Calculated properties

With SOGGA, we obtain for Tc2NaKCl12 (space group R-3m, rhombohedral) (remark: doubtful: it includes the strain energy of another functional's geometry) an energy of mixing ΔE_mix (reference states: KTcCl6 and NaTcCl6, both in space group R-3m) of -8.080 meV atom⁻¹.
With TM, we obtain for the V_H^{0} defect in calcium nitride hydride (space group R-3m, rhombohedral) (simulation box of 28 atoms) a total magnetization of the cell of 1 μB and a highest spin moment of any atom of 0.020 μB.
Calculations on a (11-20)-oriented surface of In3Au4Sb3 (space group P3m1, trigonal) (film 9.1 angstroms in thickness) with HSE06 yield a workfunction of 4.3 eV.
With PBEsol, we obtain for Ni5FeMn4 (space group P2/m, monoclinic) a volumetric mass density of 8.997 g cm⁻³, an average distance from each atom to its closest neighbor of 2.415 Å, a lattice constant a of 4.250 Å, a lattice parameter b of 2.453 Å, a unit cell dimension c of 10.18 Å and a lattice angle β of the conventional cell of 98.08 deg.